Computed values

(11-20) TaZrC2 surface in R-3m, 9.6 Å thick
functional: DFT-LDA
work function: 3.56 eV

(100) ordered Ba0.5Sr0.5Si2 surface in I-4m2, 4.5 Å thick
functional: vdW-DF-cx
remark: doubtful
work function: 1.93 eV

(001) ReSTe surface in F-43m, 15.3 Å thick
functional: RPBE
work function: 4.60 eV

(11-20) dinickel germanide surface in P6_3/mmc, 4.0 Å thick
functional: PW91
work function: 4.64 eV